Simulation summary

With r2SCAN molecular dynamics, we obtain for the recoil ejection of Co from the surface of bare Co(0001) slab (outermost Co atom (9 Co–Co bonds to the surface) given a recoil energy of 6.708 eV along the outward normal, 0.63 nm² cell, 0 K, single trajectory) a m(Co) within the atomic spheres at t = 108.7 fs of 2.50 μB, a m(Co) within the atomic spheres at t = 140.84 fs of 2.50 μB and a m(Co) within the atomic spheres at t = 175.39 fs of 2.48 μB.